Simulation summary

With PBE+U, we obtain for Ba₂Mn₃O₅ in C2/m an E_f of -2.32 eV/atom.

With optB88-vdW, we obtain for MgZn₅O₆ in R3 an average volume per atom of 12.3 Å3/atom.

With PBEsol, we obtain for NbCoAl2 in P4/mmm a calculated density of 6.060 g/cm³, a mean distance to the closest neighbouring atom of 2.710 Å, an a-axis length of 3.840 Å, a unit cell dimension c of 3.825 Å and a mean bond length between the Nb site and its 12 nearest neighbours of 2.712 Å.

With PET-OMat-S+D3(BJ) (machine-learned potential), we obtain for ordered Ga₀.₆₂₅Al₀.₃₇₅As₀.₂₅Sb₀.₇₅ in Pm (under uniaxial strain of +2.4% in the [010] direction) an E_strained − E_unstrained of 3.665 meV/atom and a σ_uniaxial (tensile > 0) of 1.761 GPa.